[CCSD(T)//PBE0-D3(BJ)] gas-phase reaction AlH2(EtCp) → AlH2(cyclo[C(CH2)CHCHCHCH]) + CH3 (remark: not checked against measurements): reaction enthalpy at 298 K = 318.8 kJ/mol
[r²SCAN on r²SCAN+rVV10 geometries] Mo(110)-(2×1) with 0.5 ML of O in threefold hollow sites, C atom (bonded to 3 H and Hf, and to 2 Mo of the surface) of intact adsorbed HfCp2Me2, coverage 0.89 per nm² (remark: at best metastable, as a reacted form is lower): Bader charge of C (ground state) = -0.62 e, Bader charge of C (with the core hole, counting its charge) = -1.36 e, adsorbate's gain of Bader electrons with the core hole (which overstates the charge transfer) = 0.60
[ωB97M-V//ωB97X-D3(BJ)] gaseous pyridine: vertical ionization energy = 9.67 eV, adiabatic ionization energy = 9.12 eV
[scalar-relativistic r²SCAN] O–Tc pair (neutral atoms, isolated), lowest electronic state found, the interaction energy over the bare nuclei's repulsion (remark: not checked against measurements; r2SCAN's free Tc atom has a configuration that isn't the lowest in CCSD(T)): screening function (1.4 Å apart) = -0.000694, screening function (1.5 Å apart) = -0.00130
[RPBE on rescaled r²SCAN geometries] Ru (P63/mmc), interstitial O, under 1 bar of O2, if no compound forms (remark: the same calculation in r2SCAN missed its lab check on heats of solution): log10 of the solubility in O atoms per host atom (100 °C) = -26.5, log10 of the solubility in O atoms per host atom (400 °C) = -16.8, log10 of the solubility in O atoms per host atom (800 °C) = -12.3
[r²SCAN] amorphous phase of In-Ga-Zn-O with 1:2:1 cation stoichiometry, O atom (of a hydroxyl; neighbours Zn at 2.03 Å (which has 4 O), In at 2.14 Å (6 O), In at 2.44 Å (6 O); H at 0.973 Å; 0.97 Å from the defect) at interstitial H (charge +1; as a hydroxyl; nearest metals Zn at 2.4 Å, In at 2.6 Å, In at 2.6 Å, Ga at 2.9 Å and Ga at 3.0 Å) (remark: not checked against measurements; a learned potential made the glass; without the cell's charged background, about 0.2 eV higher per unit of positive charge; with the core hole its sign may differ): initial-state O 1s binding-energy shift (relative to its element's mean in the defect-free film) = 0.34 eV, initial-state O 1s binding-energy shift (relative to the same atom without the defect) = 0.90 eV
[r²SCAN on r²SCAN+rVV10 geometries] substrate-free alpha-Ga2O3 film (R-3c corundum) with (0001) orientation and 6 layers of cations, indexed on a 5.0 × 5.0 × 13.4 Å cell, with 2 H2O taken up on each face per 22 Å² cell (remark: not checked against measurements; some molecules are loosely bound and turn easily; sensitive to the arrangement of H): magnitude of the difference between its faces' vacuum levels = 0.00 eV
[r²SCAN] amorphous phase of In-Ga-Zn-O with 3:1:2 cation stoichiometry, In atom (bonded to 4 O; 3.01 Å from the defect) at an O vacancy holding one H (charge -1; as H on metal; the missing O was bonded to 3 In; nearest metals In at 1.5 Å, In at 2.2 Å, Ga at 2.5 Å, In at 2.7 Å and In at 3.5 Å) (remark: such values missed their lab check, which had only other elements; a learned potential made the glass; it may ionize in a larger cell; metals trap two of the electrons, and in HSE06 such forms are almost never as stable as charge +1; includes a lasting rearrangement of the glass): quadrupole coupling C_Q of ¹¹⁵In = 242 MHz, field-gradient asymmetry η = 0.16
[transition-state theory on rev-vdW-DF2//r²SCAN+rVV10] OH-terminated amorphous InGaZnO4 (6.9 OH nm⁻²), reaction [C6H5N]H* + Hf(NMe2)4 → [C6H5N]Hf(NMe2)3* + HNMe2 (Hf(NMe2)4 = tetrakis(dimethylamido)hafnium) at a full inhibitor layer of aniline (bound by aniline + OH* → C6H6N* + H2O; 4.3 per nm²), 1.16 nm² cell, gas at 10 Pa (remark: not checked against measurements; a higher saddle may lie on the way; from a constrained structure, not a true saddle; one patch of a glass that a learned potential made; the slab has a lower form; with estimated vibrations): Arrhenius activation energy of the reaction from the adsorbed state (250 °C) = 3.16 eV, log10 of the rate constant of the reaction from the adsorbed state in s⁻¹ (250 °C) = -20.8, log10 of the reaction probability per collision (250 °C) = -34.3
[RPBE//r²SCAN+rVV10] (101) face of low cristobalite (SiO2) bearing 4.9 F atoms per nm², etch step (*O)2SiF2 + CF4(g) → (*O)SiF3 + *OCF3 (CF4 breaking the Si-O back bond; once the site has reacted with 1 HF), 1.63 nm² cell (remark: not checked against measurements): adsorption energy before reaction (negative if bound) = 0.21 eV, reaction energy (from the separated reactants to the product) = 1.47 eV, reaction energy (from the separated reactants to the product, at the best site found) = 0.95 eV
[PBEsol (partly with r²SCAN force constants) + T-matrix and Boltzmann transport] zinc-blende Ge0.5Si0.5, Zn-for-Ge substitution (Zn_{Ge}), ordered model, charge -2, no free-carrier scattering, 1e20 defects/cm³ (remark: the same calculation in r2SCAN missed its lab check on dopants that give free carriers; the real, disordered material conducts heat much less well): lattice thermal conductivity at 300 K (with only the defect's mass change) = 107 W/(m K), lattice thermal conductivity at 300 K (with only the defect's force-constant change) = 72.2 W/(m K)
[LAK + Boltzmann transport with a constant mean free path] Pd5HgSe (P4/mmm, No. 123), r2SCAN structure (remark: not checked against measurements): transverse orbital magnetoresistance Δρ/ρ (averaged over three axes, with field times mean free path at 100 T nm) = 2.2 %, transverse orbital magnetoresistance Δρ/ρ (averaged over three axes, with field times mean free path at 1000 T nm) = 44 %, longitudinal orbital magnetoresistance Δρ/ρ (averaged over three axes, with field times mean free path at 100 T nm) = 0.53 %, longitudinal orbital magnetoresistance Δρ/ρ (averaged over three axes, with field times mean free path at 1000 T nm) = 12 %
[transition-state theory on r²SCAN+rVV10] amorphous HfO2, reaction Hf-O + H2O → Hf-OH + H-O of one molecule with one Hf-O bond, at one 1.92 Å bond picked for a low transition state and for a low product, with the attacked Hf bonded to 7 O, and the leaving O to 2 Hf at an angle of 113° to the bond (remark: not checked against measurements; a learned potential made the glass; other bonds change too; the attacked bond doesn't fully break; no tunnelling or back reaction): log10 of the prefactor in s⁻¹ (including the zero-point term, 25 °C) = 14.6, log10 of the prefactor in s⁻¹ (including the zero-point term, 400 °C) = 13.7, log10 of the prefactor in s⁻¹ (including the zero-point term, 900 °C) = 13.4
[r²SCAN on HSE06 geometries] β-Si3N4 (P6_3/m, No. 176), C–vacancy defect pair (C_{N}–V_{N}), charge +1, spin 1/2, on the N site with 3 Si at a mean 1.74 Å and the N site with 3 Si at a mean 1.74 Å, about C1 symmetry, nucleus: Si with 3 N at 1.73 to 1.75 Å and 1 C at 1.82 Å, 1.82 Å from the atom with the most spin (remark: this charge is never the stable one; the isotropic part lacks core polarization): isotropic ²⁹Si hyperfine coupling a = 35.7 MHz, axial ²⁹Si hyperfine coupling b (A∥ = a + 2b) = -1.09 MHz
[r²SCAN+rVV10 on rescaled r²SCAN geometries] NiAl (Pm-3m, No. 221), V_Ni–F complex, F next to 2 Al, including the vacancy's formation, F taken from HF with release of H2, removed Ni referred to the pure element (remark: not checked against measurements): solution energy (without zero-point energy) = 1.99 eV, solution energy (with zero-point energy from r2SCAN) = 1.91 eV
[harmonic transition-state theory on RPBE//rev-vdW-DF2] the reaction SiHF* → SiF* + H* on Rh(211): log10 of the forward rate constant in s⁻¹ (200 °C) = 10.8, log10 of the forward rate constant in s⁻¹ (300 °C) = 11.2, log10 of the forward rate constant in s⁻¹ (400 °C) = 11.4, log10 of the backward rate constant in s⁻¹ (300 °C, per site at unit coverages) = 0.3
[B2GP-PLYP-D3(BJ)//ωB97X-D3(BJ)] the gas-phase ion-pair formation e⁻ + nBuSH → CH3CH2CH2CHSH⁺ + H⁻ + e⁻, parent molecule: 1-butanethiol (remark: not checked against measurements): thermochemical threshold energy at 0 K = 10.04 eV
[r²SCAN] Si, Pt–H defect pair (Pt_{Si}–H_{i}), charge 0, Cs symmetry, local vibrational mode: the 3rd highest of 3, a bend or wag of H across its bond to Pt: harmonic wavenumber = 571 cm-1, harmonic wavenumber (64-site cell, one k-point) = 563 cm-1, harmonic wavenumber (³⁰Si in place of ²⁸Si at a nearby Si) = 571 cm-1
[rev-vdW-DF2] bare m-WO3(001) surface, ordered monolayer of the carboxylic acid C13H10O2 (R-COOH → RCOO* + H*, R = biphenyl-4-yl, H* on a surface anion), 3.69 molecules per nm², 2 per cell (remark: this kind of calculation missed its lab check; such changes were mostly too negative; protons moved, so the layer isn't quite the equation's product): change in work function on coating (the step in the vacuum level, with no band bending) = -2.31 eV
[rev-vdW-DF2] CH3CHOH_ads on copper (111) (remark: this method missed its lab check): formation energy (against CH4(g), H2O(g) and H2(g)) = 2.29 eV
[r²SCAN+rVV10] hydrogenated a-SiCN containing 21 atom % H (Si46N32C26H28 supercell), one Xe atom, at one cell's bottleneck, in a ring of 9 Si, 4 C and 5 N atoms, centred 1.3 Å from the nearest atom of the undisturbed glass, closest contact Xe to H 2.36 Å (remark: the glass is a bond-switching model): length of the hop over the barrier = 6.4 Å, largest net move of an atom of the glass in the hop over the barrier = 0.8 Å, barrier of that single hop from its shallower side (at coarser settings) = 2.56 eV, barrier of that single hop from its deeper side (at coarser settings) = 3.85 eV
[scalar-relativistic Hartree-Fock] H–Rb pair (neutral atoms, isolated), lowest electronic state found, relative to the separate atoms (remark: not checked against measurements): interaction energy (0.25 Å apart) = 486.0 eV, interaction energy (0.3 Å apart) = 330.3 eV, interaction energy (0.35 Å apart) = 237.7 eV, interaction energy (0.4 Å apart) = 177.7 eV, interaction energy (0.45 Å apart) = 135.8 eV, interaction energy (0.5 Å apart) = 105.1 eV
[r²SCAN + a Boltzmann size-effect model] CaCu5-type YCu5, (10-10) top surface, current along [0001], single crystal with fully diffuse surfaces (remark: not checked against measurements; its bulk resistivity comes from a calculation that missed its lab check): thin-film resistivity at 295 K (5 nm thick) = 9.24 μΩ cm, thin-film resistivity at 295 K (10 nm thick) = 7.36 μΩ cm, thin-film resistivity at 295 K (20 nm thick) = 6.35 μΩ cm
[ωB97M-V/SMD//B3LYP-D4 with no outer waters] aqueous [V(H2O)6]³⁺, octahedral, triplet: lowest Wiberg bond order from V to water = 0.39, highest Wiberg bond order from V to water = 0.40